[r2SCAN] Be2SnGeP4 in I-4, (101) surface, P-terminated, with Be beneath, from the bulk band edges: electron affinity (EA) = 4.27 eV
[HSE06] smirnite (Bi2O2(TeO3)), (120) surface, Te-terminated, with BiO beneath, from the bulk band edges: electron affinity (EA) = 2.50 eV
[r2SCAN+U] Pb2CoWO6 (lead cobalt tungstate) in C2/m, (10-1) surface, terminated by 2 O, with O beneath, from the bulk band edges: electron affinity (EA) = 3.60 eV
[r2SCAN] Na2MgSn in P63/mmc, (0001) surface, Na-terminated, with MgSn beneath, from the bulk band edges: electron affinity (EA) = 2.13 eV
[r2SCAN+U] SrMnSeO6 in P312, (11-20) surface, O-terminated, with O and O beneath, from the bulk band edges: electron affinity (EA) = 4.58 eV
[HSE06] Ba2NiTeO6 in R-3m, (10-14) surface, terminated by a half layer of Ba, with O beneath, from the bulk band edges: electron affinity (EA) = 1.07 eV
[HSE06] α-silicon nitride, (11-20) surface, terminated by a half layer of N, with Si beneath, from the bulk band edges: electron affinity (EA) = 2.72 eV [expt.: Si3N4 (amorphous): electron affinity 2.1 eV]
[r2SCAN] La2Mo3O12 (lanthanum(III) molybdate) in C2/c, (010) surface, terminated by 4 O, with 2 O beneath, from the bulk band edges: electron affinity (EA) = 3.68 eV
[r2SCAN] NaAlP2S6 in Fdd2, (110) surface, ending in 2 S (out of 6 S) over 4 S (out of 6 S) and P, from the bulk band edges: electron affinity (EA) = 3.79 eV
[HSE06] Cs2CoF6 in Fm-3m, (111) surface, ending in Cs over 3 F, from the bulk band edges: electron affinity (EA) = 4.86 eV
[HSE06] BaBi2B4O10 in P21/c, (010) surface, ending in O (out of BaBO2) over half a plane of O, O, BaBO (out of BaBO2) and B, from the bulk band edges: electron affinity (EA) = 2.82 eV
[r2SCAN] 6H-perovskite Ba3BiRu2O9, (001) surface, terminated by a half layer of Bi, with O beneath, from the bulk band edges: electron affinity (EA) = 2.79 eV
[HSE06] K3Zr(SO4)F5·H2O in P21/c, (010) surface, terminated by O (out of SO2), with H, O, SO (out of SO2), H, O, O, 2 K, F, K, ZrF2, F, F, F, F, ZrF2, K, F, 2 K, O, O, H and SO2 beneath, from the bulk band edges: electron affinity (EA) = 1.23 eV
[HSE06] AgCd2AlO4 in I-42m, (110) surface, O-terminated, with 2 Cd beneath, from the bulk band edges: electron affinity (EA) = 4.97 eV
[HSE06] Sr2MgBiSb in Cmc21, (010) surface, Sr-terminated, with Sb beneath, from the bulk band edges: electron affinity (EA) = 2.02 eV
[r2SCAN+U] Nd4Ni3O8 in I4/mmm, (105) surface, O-terminated, with NiO and Nd beneath, from the bulk band edges (remark: 4f levels left out): electron affinity (EA) = 3.60 eV
[r2SCAN+rVV10] Ag2SnTe3 in Cmc21, (110) surface, AgSnTe2-terminated, with Ag2Te2 beneath, from the bulk band edges: electron affinity (EA) = 4.78 eV
[r2SCAN+U] Zn4CoO5 in P3m1, (11-20) surface, Zn4CoO5-terminated, with Zn4CoO5, pattern: 2 of 2 that end so beneath, from the bulk band edges: electron affinity (EA) = 4.80 eV
[HSE06] alpha-copper(II) iodate, (001) surface, I-terminated, with O and O beneath, from the bulk band edges: electron affinity (EA) = 3.36 eV
[HSE06] LaSiAs3 in Pna21, (110) surface, La-terminated, with LaAs beneath, from the bulk band edges: electron affinity (EA) = 4.03 eV
[HSE06] SnSiO3 in P2/c, (001) surface, terminated by a half layer of O, with O, O and Sn2O beneath, from the bulk band edges: electron affinity (EA) = 2.67 eV
[HSE06] PbS (lead sulfide) in Cmcm, (111) surface, PbS-terminated, with PbS beneath, from the bulk band edges: electron affinity (EA) = 3.50 eV [expt.: PbS (Fm-3m): electron affinity 4.6 eV (300 K)]
[r2SCAN] CaMg5As4 in P-3m1, (10-12) surface, Mg-terminated, with Mg and As beneath, from the bulk band edges: electron affinity (EA) = 2.29 eV
[HSE06] CaMoO4 (calcium molybdate) in I41/amd, (100) surface, O-terminated, with CaMoO2 beneath, from the bulk band edges: electron affinity (EA) = 3.63 eV
[r2SCAN+rVV10] Rb2CuBr3 in Pnma, (013) surface, terminated by 2 Br, with RbBr beneath, from the bulk band edges: electron affinity (EA) = 2.48 eV
[HSE06] GeSiS4 in I-4, (001) surface, ending in half a plane of Ge over 2 S, from the bulk band edges: electron affinity (EA) = 3.85 eV
[HSE06] AgCu2PSe4 in I-42m, (001) surface, terminated by a half layer of Cu, with 2 Se beneath, from the bulk band edges: electron affinity (EA) = 3.97 eV
[r2SCAN+U] Fe4O(PO4)2 in P21/c, (001) surface, O-terminated, with a half layer of Fe2O6 and FeP beneath, from the bulk band edges: electron affinity (EA) = 3.39 eV
[HSE06] β-tellurium trioxide, (01-12) surface, terminated by a half layer of O, with O and Te beneath, from the bulk band edges: electron affinity (EA) = 8.28 eV
[r2SCAN] LaY15O24 in C2, (001) surface, YO2-terminated, with O, 2 Y, YO3 and YO2 beneath, from the bulk band edges: electron affinity (EA) = 0.74 eV
[r2SCAN+U] Sr2CoWO6 (strontium cobalt tungstate) in P-1, (1-10) surface, terminated by a half layer of Co, with SrO2 beneath, from the bulk band edges: electron affinity (EA) = 2.00 eV
[HSE06] Ba2RuO2Se2 in C2/m, (20-1) surface, Ba-terminated, with O beneath, from the bulk band edges: electron affinity (EA) = 1.83 eV